Calculated properties

Compound; Symmetry; Case; Theory; Remark; Result; measured
RhPt5; P4/mmm, #123; +4.5% biaxial strain in the (001) plane; PBEsol; -; "density of states within about 0.2 eV of the Fermi energy 1.809 states/eV per atom; strain energy 45.20 meV atom⁻¹; ⟨σ_∥⟩ (tension positive) 9.005 GPa"; -
Ru2PtAl3; P4/mmm, #123; at 5 GPa; PBEsol; -; density of states within about 0.2 eV of the Fermi energy 0.479 states/eV per atom; -
HfZrNi2Au; Cmmm; +2% biaxial strain in the (001) plane; HSE06; doubtful; density of states within about 0.2 eV of the Fermi energy 0.338 states/eV per atom; -
CrAu3; Pm-3m, #221; -; optB86b-vdW+SOC; -; "density of states within about 0.2 eV of the Fermi energy 0.488 states/eV per atom; maximum atom-resolved spin moment 3.675 μB; magnitude of the largest atomic orbital magnetic moment 0.036 μB"; -
GdRhGa; P-62m, #189; -; PBEsol; -; "density of states within about 0.2 eV of the Fermi energy 0.683 states/eV per atom; DOS spin polarization near E_F -1.06 %; maximum atom-resolved spin moment 6.797 μB"; -
copper carbodiimide; P6_3/mmc, #194; -; LAK; -; density of states within about 0.2 eV of the Fermi energy 0.703 states/eV per atom; -
Zr4PSe5; C2/m, #12; +1.6% biaxial strain in the (001) plane; HSE06; -; "density of states within about 0.2 eV of the Fermi energy 0.247 states/eV per atom; strain energy 5.880 meV atom⁻¹; ⟨σ_∥⟩ (tension positive) 2.479 GPa"; -
PtNi3Ge4; Pm; -; r²SCAN; -; density of states within about 0.2 eV of the Fermi energy 0.315 states/eV per atom; -
B2 MnPd; Pm-3m, #221; -3% biaxial strain in the (111) plane, other dimensions held; WC; not the ground state; "density of states within about 0.2 eV of the Fermi energy 0.618 states/eV per atom; DOS spin polarization near E_F -57.86 %; maximum atom-resolved spin moment 3.694 μB; strain energy 34.52 meV atom⁻¹; ⟨σ_∥⟩ (tension positive) -13.26 GPa"; unstrained MnPd (P4/mmm): ordered moment 4.4 μB (for Mn, neutron diffraction)
ScHfAl4; F-43m, #216; -; r²SCAN; -; density of states within about 0.2 eV of the Fermi energy 0.314 states/eV per atom; -
InAuSb; F-43m; -; WC; -; "density of states within about 0.2 eV of the Fermi energy 0.555 states/eV per atom; mean Fermi speed 8.049 10⁵ m/s"; -
TeS; P6_3/mmc, #194; -; PBEsol; -; "density of states within about 0.2 eV of the Fermi energy 0.584 states/eV per atom; mean Fermi speed 7.763 10⁵ m/s; relative energy E_rel (reference: P1 structure) 224.8 meV atom⁻¹"; -
Sn3SSe2Te3; P3m1, #156; -; N12; -; density of states within about 0.2 eV of the Fermi energy 0.293 states/eV per atom; -
iridium oxide; P4_2/mnm, #136; -; PBEsol; -; "density of states within about 0.2 eV of the Fermi energy 0.468 states/eV per atom; arithmetic mean of the Voigt and Reuss shear moduli 104.8 GPa; polycrystalline Young's modulus (Hill) 281.5 GPa; elastic tensor component C11 334.4 GPa; elastic tensor component C12 280.6 GPa; elastic tensor component C13 217.2 GPa"; -
HfTiP; P-62m; +1% uniaxial strain along [11-20]; LAK; -; "density of states within about 0.2 eV of the Fermi energy 0.836 states/eV per atom; strain energy 1.308 meV atom⁻¹; longitudinal stress in uniaxial tension (+) or compression (−) 2.289 GPa"; -
Ti2Si2WC5; P3m1, #156; -; PBEsol; -; density of states within about 0.2 eV of the Fermi energy 0.392 states/eV per atom; -
Li8Ag; I4/mmm; -; r²SCAN; -; density of states within about 0.2 eV of the Fermi energy 0.429 states/eV per atom; -
ZnOsPd6; P4/mmm, #123; -; PBEsol; -; density of states within about 0.2 eV of the Fermi energy 0.991 states/eV per atom; -
MnFe2Pt2Co5; P4mm, #99; -; PBEsol; -; "density of states within about 0.2 eV of the Fermi energy 0.960 states/eV per atom; DOS spin polarization near E_F -18.08 %"; -
MnFeGe; P6_3/mmc, #194; at 6 GPa; PBEsol+SOC; -; "density of states within about 0.2 eV of the Fermi energy 0.735 states/eV per atom; maximum atom-resolved spin moment 2.197 μB; magnitude of the largest atomic orbital magnetic moment 0.017 μB"; -
fluorite-type tin dioxide; -; -; rev-vdW-DF2; -; density of states within about 0.2 eV of the Fermi energy 0.056 states/eV per atom; -
TiCo4Pt; F-43m, #216; -1.5% biaxial strain in the (111) plane, other dimensions held; LDA; -; "density of states within about 0.2 eV of the Fermi energy 1.657 states/eV per atom; DOS spin polarization near E_F -57.08 %; maximum atom-resolved spin moment 1.152 μB; magneto-crystalline anisotropy energy per atom (positive values indicate an easy axis) 0.040 meV atom⁻¹; MAE per unit volume (positive for easy-axis anisotropy) 0.569 MJ/m³; orbital magnetic moment μ_L of the most magnetic species 0.030 μB"; -
PbCa2NP; P4/mmm; -; rSCAN; -; density of states within about 0.2 eV of the Fermi energy 0.225 states/eV per atom; -
Ni5GaP; P4/mmm, #123; -0.8% biaxial strain in the (100) plane; HSE12; -; "density of states within about 0.2 eV of the Fermi energy 0.084 states/eV per atom; strain energy 1.450 meV atom⁻¹; ⟨σ_∥⟩ (tension positive) -2.640 GPa"; -
Mo8Co; I4/mmm, #139; -; optB88-vdW; -; "density of states within about 0.2 eV of the Fermi energy 0.927 states/eV per atom; DOS spin polarization near E_F -0.75 %; maximum atom-resolved spin moment 1.506 μB"; -
Fe6Al2O; Fm-3m; -; PBEsol+SOC; -; "density of states within about 0.2 eV of the Fermi energy 1.202 states/eV per atom; maximum atom-resolved spin moment 1.334 μB; magnitude of the largest atomic orbital magnetic moment 0.064 μB"; -
Nb7Mo; P4/mmm, #123; +1.5% biaxial strain in the (110) plane, other dimensions held; r2SCAN+D3(BJ); -; "density of states within about 0.2 eV of the Fermi energy 1.288 states/eV per atom; ⟨σ_∥⟩ (tension positive) 5.570 GPa"; -
Ba4PtTeI2; P2/m, #10; -; HSE06; -; density of states within about 0.2 eV of the Fermi energy 0.440 states/eV per atom; -
tantalum dioxide; Fmm2, #42; -; LDA+U; -; "density of states within about 0.2 eV of the Fermi energy 0.596 states/eV per atom; mean Fermi speed 2.365 10⁵ m/s"; -
BaAu2As2; P21/m; -; PBEsol; -; density of states within about 0.2 eV of the Fermi energy 0.385 states/eV per atom; -
Sr2RhCoSi2; P-4m2, #115; +3.6% biaxial strain in the (001) plane, other dimensions held; r²SCAN; -; "density of states within about 0.2 eV of the Fermi energy 0.633 states/eV per atom; ⟨σ_∥⟩ (tension positive) 5.125 GPa"; -
3R-niobium disulfide; -; -; GFN1-xTB (tight binding); doubtful: it relaxed to a cell whose proportions differ from the given one's by over 8%; "density of states within about 0.2 eV of the Fermi energy 1.407 states/eV per atom; mean Fermi speed 1.155 10⁵ m/s; elastic tensor component C11 105.9 GPa; elastic tensor component C12 40.82 GPa; elastic tensor component C13 22.41 GPa; elastic tensor component C33 159.5 GPa"; -